With r²SCAN+rVV10, we obtain for an O atom (in ClMoO2; bonded to Mo) of the adsorbed product of the step MoO2Cl2 → MoO2Cl* + Cl* on pristine rutile TiO2(110) (coverage 0.87 × 10¹⁴ cm⁻²) (remark: the product may have lower forms) an O-Mo bond distance of 1.67 Å and a height h above the top non-H atom of the adsorbate-free slab of 2.5 Å. With DD-r²SCAN, we obtain for Si_Hf–V_O in monoclinic hafnium(IV) oxide (lowest-energy configuration for each charge state) (remark: its two charges lie on unlike sites or axes; not checked against measurements) a (2+/0) CTL above the VBM of 4.53 eV, a pressure coefficient of ε(+2/0) − EV of 17 meV/GPa and a d(EC − ET)/dp, +2/0 level of -9 meV/GPa. With rev-vdW-DF2//r²SCAN+rVV10, we obtain for the reaction MoO2Cl2 → MoO2Cl2(Cl)* (in which the surface's Si-Cl bond parts, with what it took from the surface in brackets) on Si(100)-(2×1):Cl with one Cl per dimer atom (in-plane cell area 1.18 nm²) (remark: r2SCAN+rVV10 missed its lab check on barriers) an energy barrier with respect to the adsorbed state of 0.48 eV and an ETS − E(separated reactants) of 0.21 eV. Calculations on scission of surface-bound CHNCH into surface-bound HCN and CH on the Al/Ir termination of IrAl(110) with rev-vdW-DF2 (remark: not checked against measurements) yield a ΔEr (each adsorbed species calculated separately) of 0.44 eV. Calculations on the etch step (*O)3SiF + SF4(g) → (*O)2SiF2 + *OSF3 (SF4 breaking the Si-O back bond) on amorphous SiO2 with a surface OH concentration of 4.1 × 10¹⁴ cm⁻² (reacting Si: initial d(Si-F) = 1.58 Å, d(Si-O) = 1.60, 1.61, 1.63 Å, 1.60 Å bond broken, 1.45 nm² supercell) with HSE06-D3(BJ)//r²SCAN+rVV10 (remark: one patch of a glass that a learned potential made; one site of one small amorphous model; the reference surface relaxed to a lower form; the surface is metastable, as it has a lower form) yield a calculated Eg of the thin slab before reaction, surface states included of 7.35 eV, a slab HOMO energy vs. vacuum before the reaction step of -9.27 eV, a LUMO level of the slab before the etch step (E_vac = 0) of -1.92 eV and a calculated thin-slab band gap including surface states with the products adsorbed of 6.67 eV. With scalar-relativistic CCSD(T), we obtain for an isolated pair of neutral Zr and Pb atoms (lowest electronic state found, spin-unrestricted) (remark: unlike r2SCAN's) a net number of unpaired spins at a separation of 2.4 Å of 2. Calculations on the reaction HfCl4 → HfCl3* + Cl* on NiAl(110) (clean surface) (0.92 nm² supercell, gas pressure 10 Pa) with transition-state theory on optB88-vdW//r²SCAN+rVV10 (remark: r2SCAN+rVV10 missed its lab check on sticking probabilities) yield an Arrhenius Ea of the reaction from the adsorbed state at 250 °C of 0.45 eV, a log10 of the first-order rate constant for reaction of the adsorbed species, in s⁻¹, at 250 °C of 8.5, a log10 of the reverse rate constant in s⁻¹ at 250 °C of 12.1 and a log10 of the forward turnover frequency in s⁻¹ at 250 °C, neglecting the reverse reaction of 4.1. Calculations on an In atom (bonded to 6 O; 3.48 Å from the defect) at an O vacancy holding one H (charge +1; as H on metal; the missing O was bonded to 3 In; nearest metals In at 2.1 Å, In at 2.3 Å, In at 3.1 Å, In at 3.7 Å and In at 3.9 Å) in amorphous form of In2O3 with LAK on r²SCAN geometries (remark: such values missed their lab check, which had only other elements; a learned potential made the glass; includes a lasting rearrangement of the glass) yield a C_Q (e²qQ/h) of ¹¹⁵In of -146 MHz.